Computed values

* RuAl2 [I4/mmm], +0.75% biaxial strain in the (100) plane: HSE06 V/N 14 Å³ per atom
* BaNiGe2 [R-3m]: BLYP V/N 24 Å³ per atom
* SnCaS₃ [Cmcm]: PBEsol V/N 21 Å³ per atom
* Al₃Ag₂ [I4/mmm]: r2SCAN V/N 16 Å³ per atom
* BaSbAs [P21/m], -0.5% uniaxial strain along [001]: MACE-MPA-0 (machine-learned potential) V/N 33 Å³ per atom
* Ta4AuC2As [P-6m2]: PET-MAD-S 1.6 (machine-learned potential) V/N 14 Å³ per atom
* NbZrC [P3̄m1], under 10 GPa pressure: r2SCAN V/N 15 Å³ per atom
* FeRh2Ga3 [P4/mmm]: PBEsol V/N 13 Å³ per atom